| formula | space group | system | functional | remark | result |
|---|---|---|---|---|---|
| wurtzite GaN | P63mc | Ca on Ga's site next to Si on Ga's site, charge 0, C1 symmetry, local vibrational mode: the highest of 9, mainly a stretch of N-Si | RPBE at r2SCAN's lattice | - | harmonic wavenumber 876 cm-1 |
| initially bare Ag(111), after adsorbing 6.9 O per nm² | - | reaction 1/2 O2(g) → O(surface), 0.86 nm² cell | r2SCAN+rVV10 | this method missed its lab check; a rebuilt layer, which a real surface needn't reach | mean reaction energy (from zero up to this coverage) -0.59 eV; mean reaction energy (from 4.6 per nm² up to this coverage) -0.60 eV |
| Ir(111)/Si-terminated 3C-SiC(111) coincidence interface containing Zn | - | one solute atom per 0.77 nm², with SiC strained 1.9% and 1.9% to fit a 4:3 surface-cell match at 30° rotation | r2SCAN meta-GGA | this method missed its lab check; an idealized interface, with no sites tried inside the SiC; the conductor would break within itself first; includes a transfer of charge that parted faces wouldn't have | Rice-Wang change in the work of separation per solute atom (negative if embrittling) (solute on the SiC fracture surface) 0.09 eV; change in the work of separation per area (solute on the SiC fracture surface) 0.02 J/m² |
| the reaction Cu(P(CH3)3)Cp(g) + 5/18 Al(C2H5)3(g) → Cu(s) + 5/18 Al(C2H5)2Cp(g) + 5/6 CpH(g) + P(CH3)3(g) | - | - | rev-vdW-DF2 | this method missed its lab check, putting depositions too far uphill | electronic reaction energy -0.18 eV; reaction free energy with each gas at 1 bar (200 °C) -0.72 eV; reaction free energy with each gas at 1 bar (300 °C) -0.81 eV; reaction free energy with each gas at 1 bar (400 °C) -0.91 eV |
| β-Ga2O3 | - | Al_Ga-Fe_Ga associate, charge +1, spin 2, on the Ga site with 6 O at a mean 2.00 Å and the Ga site with 6 O at a mean 2.00 Å, about C1 symmetry, nucleus: Al with 6 O at 1.87 to 1.99 Å, part of the defect, 3.07 Å from the atom with the most spin | PBEsol on HSE06 geometries | the ground state is unsure | quadrupole coupling eQVzz/h of ²⁷Al 5.04 MHz; net spin on the atom (in its Voronoi cell) 0.004 electrons |
| Pt(CH3)2(CO)2 + SiH3N(CH3)2 → Pt(N(CH3)2)(CH3)(CO)2 + SiH3CH3 (ligand exchange, gas phase) | - | - | ωB97X-D3(BJ) | - | activation entropy at 298 K and 1 bar (from separated reactants, singlet path) -228.6 J/(mol K); zero-point contribution to the activation enthalpy (from separated reactants, singlet path) 8.9 kJ/mol |
| zinc-blende CdTe | F-43m, no. 216 | Ti_i defect | DD-RSH-CAM | a lower state may be missing; spin-orbit coupling matters here, and is left out; less sure for a partly filled d or f shell; this method missed its lab check | transition level above valence band (+2/+1) 1.63 eV; transition level below conduction band (+2/+1) 0.33 eV |
| zircon-type HfSiO4 | - | Fe_Si defect, using elemental reference phases for the atomic chemical potentials | r2SCAN with HSE06 band edges | not checked against measurements | formation energy with Fermi level in mid gap 5.13 eV; most stable charge with Fermi level in mid gap -1 e |
| melt-quenched amorphous InGaZnO4 (quench rate 270 K/ps) | - | O atom (neighbours Zn at 1.96 Å (which has 4 O), In at 2.10 Å (6 O), Zn at 2.14 Å (4 O), In at 2.20 Å (6 O)), defect-free quenched configuration #6, spectral broadening 1 eV, measured ZnO peak used as the energy calibration standard | r2SCAN with a full core hole | such values missed their lab check; a learned potential made the glass | onset of the O K-edge absorption (where the cross-section reaches 0.25 Mb) 531.92 eV; centroid of the O K-edge absorption (over 528 to 548 eV) 538.24 eV; peak energy of the O K-edge absorption (1st of 2 peaks) 534.1 eV; peak energy of the O K-edge absorption (2nd of 2 peaks) 537.7 eV |
| a-InGaO (In:Ga = 2:1) | - | O atom (bonded to 4 In at 2.12 to 2.26 Å), pristine, quenched model 7 | HSE06 on r2SCAN geometries | such values missed their lab check; a learned potential made the glass | quadrupole coupling C_Q of ¹⁷O 4.83 MHz |
| gaseous NbOBr2 | - | name: dibromooxoniobium | binary-encounter-Bethe (BEB) theory on G0W0 levels//ωB97X-D3(BJ) | not checked against measurements | total electron-impact ionization cross section at 10 eV 0.0672 Å²; total electron-impact ionization cross section at 12 eV 0.491 Å²; total electron-impact ionization cross section at 15 eV 2.76 Å²; total electron-impact ionization cross section at 20 eV 6.35 Å²; total electron-impact ionization cross section at 30 eV 10.7 Å²; total electron-impact ionization cross section at 50 eV 13.7 Å² |
| post-reaction complex for the gas-phase ligand metathesis WH3Cl3 + AlH3 → WH4Cl2 + AlH2Cl | - | multiplicity = 1 | PW6B95-D3(BJ)//ωB97X-D3(BJ) | not checked against measurements | enthalpy at 298 K relative to the separated reactants -226.5 kJ/mol |
| amorphous Ga-Zn oxide (Ga:Zn = 5:1) | - | Ga atom (bonded to 4 O; 3.74 Å from the defect) at an O vacancy holding two H (charge 0; as two H on metals; the missing O was bonded to 3 Ga; nearest metals Ga at 1.9 Å, Ga at 2.1 Å, Ga at 2.6 Å, Ga at 3.0 Å and Ga at 3.4 Å) | LAK on r2SCAN geometries | such values missed their lab check; a learned potential made the glass | quadrupole coupling C_Q of ⁷¹Ga -23.0 MHz |
| a-InGaO (In:Ga = 1:2) | - | O atom (bonded to 3 In and 1 Ga at 1.98 to 2.25 Å), pristine, quenched model 3 | r2SCAN meta-GGA | such values missed their lab check; a learned potential made the glass | quadrupole coupling C_Q of ¹⁷O -2.29 MHz; field-gradient asymmetry η 0.80 |
| lithium- and niobium-codoped wurtzite GaN, with 4.17% and 4.17% of cation sites occupied, respectively | - | no applied stress, one quasirandom Ga44Li2Nb2N48 supercell, lowest-energy route found for polarity inversion of 48 f.u., path unconstrained | HSE06 on r2SCAN+rVV10 geometries | - | computed band gap (at the transition state) 2.74 eV |
| amorphous HfO2 with a surface OH density of 6.7 nm⁻² | - | Cl atom (bonded to Si, and to Hf of the surface; one of 2 alike) of intact adsorbed SiMe2Cl2, adsorbed at an areal density of 0.84/nm² | r2SCAN on r2SCAN+rVV10 geometries | one small patch, and a learned potential made the glass; at best metastable, as a reacted form is lower; a bond of the surface opens | Bader charge of Cl (ground state) -0.77 e; Bader charge of Cl (with the core hole, counting its charge) -0.02 e; adsorbate's gain of Bader electrons with the core hole (which overstates the charge transfer) 0.14; range of the initial-state Cl 2p3/2 shifts over the like atoms (highest less lowest) 0.16 eV |
| gaseous Co2(CO)8 | - | name: dicobalt octacarbonyl | binary-encounter-Bethe (BEB) theory on Hartree-Fock orbitals with an ωB97M-V threshold | not checked against measurements; its ionization threshold is unsure | total electron-impact ionization cross section at 8 eV 0.115 Å²; total electron-impact ionization cross section at 10 eV 0.750 Å²; total electron-impact ionization cross section at 12 eV 1.35 Å²; total electron-impact ionization cross section at 15 eV 2.31 Å²; total electron-impact ionization cross section at 20 eV 4.99 Å² |
| amorphous Ga-Zn oxide (Ga:Zn = 1:2) | - | O atom (of those within 4 Å) whose 1s level changes most at an O vacancy (charge 0) | r2SCAN with half a core hole | such values missed their lab check; a learned potential made the glass; some sites include a lasting rearrangement of the glass | shift of the centroid of the O K-edge absorption (relative to the same atom without the defect, mean over 28 sites) -0.08 eV; shift of the centroid of the O K-edge absorption (relative to the same atom without the defect, lowest of 28 sites) -0.49 eV; shift of the centroid of the O K-edge absorption (relative to the same atom without the defect, highest of 28 sites) 0.55 eV; scatter (1σ) of the shift of the centroid of the O K-edge absorption (over 28 sites) 0.21 eV; shift of the centroid of the O K-edge absorption (relative to the same atom without the defect, mean over the 6 sites where it's bonded to 2 Ga and 1 Zn) -0.12 eV; shift of the centroid of the O K-edge absorption (relative to the same atom without the defect, mean over the 5 sites where it's bonded to 1 Ga and 2 Zn) 0.13 eV |
| Sc–O bond cleavage in ScF2(H2O)-OSc(OH)2(H2O) (a cluster model of Sc2O3) by HF in aqueous solution | - | 3 extra explicit H2O, [etchant] = 1 M, incoming ligand coordinates to the metal first | PBE0-D3(BJ)/SMD//B3LYP-D4 | this method missed its lab check; includes the metal's uptake of water; the metal may hold too few waters; forms with a further bridge, which can be much lower, were left out | Gibbs energy of the reactant complex relative to the separated reactants (25 °C) -78.8 kJ/mol; Gibbs energy of the first transition state relative to the separated reactants (Sc-F forms, 25 °C) -55.2 kJ/mol; Gibbs energy of the second transition state relative to the separated reactants (Sc-O breaks, 25 °C) -68.7 kJ/mol; Gibbs energy of the product complex relative to the separated reactants (25 °C) -86.5 kJ/mol |
| a-InZnO (In:Zn = 1:5) | - | O atom (bonded to 1 In and 3 Zn at 1.93 to 2.18 Å), pristine, quenched model 3 | HSE06 on r2SCAN geometries | such values missed their lab check; a learned potential made the glass | quadrupole coupling C_Q of ¹⁷O -4.82 MHz |
| zinc-blende GaP | F-43m | Pt on Ga's site, charge +1, spin 1, about Cs symmetry, nucleus: Pt with 4 P at 2.31 to 2.34 Å, part of the defect and with the most spin | DD-PBE0 on HSE06 geometries | the ground state is unsure | net spin on the atom (in its Voronoi cell) 0.558 electrons |
| glassy Al3O3N | - | reaction Al-O + NH3 → Al-NH2 + H-O of one molecule with one Al-O bond, attack at Al bearing 3 O and 2 N, one 1.98 Å bond chosen as representative, leaving O attached to 3 Al with its other bonds 88° and 123° from it | rev-vdW-DF2 on r2SCAN+rVV10 geometries | barely checked against measurements; a learned potential made the glass; other bonds change too; probably about 0.2 eV too low, to judge by coupled cluster on molecules; the search is unsure in glasses with a metal | transition-state energy (relative to the free gas and the empty glass) 3.15 eV |
| Ru(0001) surface with a monolayer of hydrogen adsorbed at fcc hollow sites | - | C atom (in C16H41HfN4, which has no bond to the surface; bonded to 2 H, N and C; C-N 1.50 Å, C-C 1.52 Å; one of 3 alike) of reacted Hf(NEt2)4 (turned into C16H41HfN4 (with H from the slab, with no bond to the surface)), adsorbed at an areal density of 0.63/nm² | r2SCAN ΔSCF on r2SCAN+rVV10 geometries | not checked against measurements; other products may be lower | initial-state part of the C 1s shift (relative to C bonded to 2 H, N and C in gaseous Hf(NEt2)4, a mean over 8 such atoms, after adding the adsorbate-free surface's work function) 2.52 eV |
| glassy LaAlO3 | - | one Kr atom, min.-energy site, 1 cell, d(center–nearest atom) = 1.92 Å in pristine glass, min. contact d(Kr···O) = 2.87 Å | r2SCAN on r2SCAN+rVV10 geometries | not checked against measurements; a learned potential made the glass; bonds of the glass change | solution energy (from the free gas, negative if bound) 1.40 eV |